Calculations on the (110) facet of half-Heusler NiTiGe (F-43m, cubic) (7.9-Å-thick slab) with PBEsol yield an EA of 4.10 eV.
With PBEsol, we obtain for NiCoMo2Si2 (R3m, rhombohedral) an atomic volume of 13.9 Å^3/atom.
Calculations on AlMo2Ti (F-43m, cubic) with PBEsol yield a density of states within about 0.2 eV of the Fermi energy of 1.068 states/eV per atom, a Fermi velocity averaged over the Fermi surface of 2.481 10⁵ m/s, a Hill shear modulus of 46.84 GPa, a Hill-averaged Young's modulus of 130.2 GPa, an elastic stiffness c11 of 217.3 GPa and an elastic stiffness c12 of 184.9 GPa.
With HSE06, we obtain for Al replacing Hg (site 2 of 2) in Zn3Hg2MgTe6 (P3m1, trigonal) (1-in-8 replacement) (remark: doubtful: it includes the strain energy of another functional's geometry) a substitutional energy of 0.41 eV.
Calculations on ZnNi3Ta2 (P63/mmc, hexagonal) with HSEsol yield a computed band gap of 0.00 eV.
Calculations on the (110) surface of Ba4SrZn5 (P4/mmm) (5.6 Å film) with HSE12s yield a workfunction of 2.45 eV.
With SCAN+rVV10, we obtain for a neutral vanadium vacancy defect in V2Te3 (R-3c, rhombohedral) (30-atom supercell) a density of states within about 0.4 eV of the Fermi energy of 0.749 states/eV per atom, a spin polarization near the Fermi level of 0.37 %, a total spin magnetic moment of the cell of 1.976 Bohr magnetons and a maximum atom-resolved spin moment of 2.193 Bohr magnetons.
With PBEsol, we obtain for the (11-20) facet of CuYSi (P63/mmc, hexagonal) (6.1-Å-thick slab) a density of states within about 0.2 eV of the Fermi energy of 0.875 states/eV per atom.